Simulation summary

scalar-relativistic CCSD(T) predicts that the sodium–xenon neutral-atom pair in isolation (zero of energy at infinitely separated atoms, lowest electronic state obtained) (remark: not checked against measurements; the basis may hold a barely bound electron too tightly) has an interaction energy at a separation of 0.35 Å of 3002.1 eV.
rev-vdW-DF2//r²SCAN+rVV10 gives the etch step *WBr + *Br → WBr2(g) (the W is an adatom, and takes Br from the terrace) on W(110) with 0.9 Br per nm² on its terrace (1.13 nm² cell) (remark: not checked against measurements; a higher saddle may lie on the way) an ETS − E_products(ads) of 0.47 eV.
r²SCAN ΔSCF gives a Mg monovacancy (VMg) in periclase (magnesium oxide) (charge -2, atom: Mg with 6 O at 1.98 to 2.12 Å, 4.2 Å from the defect) (remark: such values missed their lab check, which had only other elements; the frozen core may make Mg's shifts 10 to 20% too large) a binding-energy shift of the Mg 2p photoemission peak from its position in the defect-free material of -0.96 eV, an initial-state term of ΔEB(Mg 2p) (defective minus perfect crystal) of -0.93 eV and a final-state contribution to the Mg 2p core-level shift relative to the perfect crystal of -0.03 eV.
ωB97M-V/C-PCM//B3LYP-D4 gives the aqueous cleavage of the B-O bond of B(OH)2-OSi(OH)3 (a cluster model of borosilicate glass) by HF with HCl (explicit solvation by 3 extra waters, 1 molar etchant in preassociated form, associative channel, distinct from the lowest channel identified) (remark: this method missed its lab check) an activation free energy at 25 °C (largest rise from the reactants or any earlier minimum) of 47.2 kJ/mol.